DFT results

When Li<sub>3</sub>La<sub>8</sub>CuNb<sub>4</sub>O<sub>24</sub> [P-1] is calculated with r2SCAN, the net magnetization is 0.0 Bohr magnetons per atom.
We ran r2SCAN on Mg3Al2O6 [R-3m] and found that its enthalpy of formation is -3.0 eV per atom.
We ran HSE06+D3 on LiAs<sub>4</sub>S<sub>6</sub>I [P-31m] and found that its net magnetization is 0.0 Bohr magnetons per atom.
When interstitial N in Th2Ni3 [Cmcm] is calculated with r2SCAN (remark: in a cell of 20 atoms), the binding energy E<sub>b</sub> of one inserted N atom is 1.99 eV and the relaxation volume Ω<sub>rel</sub> of an interstitial nitrogen atom is 3.3 Å3.